Task: estimate the DD-PBE0 on HSE06 geometries result for a molybdenum-for-zinc substitution in wurtzite zinc(II) oxide in P6₃mc, #186 (charge +2, spin 1, about C3v symmetry, nucleus: Zn with 4 O at 1.92 to 2.13 Å, 3.05 Å from the atom with the most spin, mean of 3 alike).
Answer: quadrupole coupling eQVzz/h of ⁶⁷Zn 33.5 MHz and net spin on the atom (in its Voronoi cell) 0.008 electrons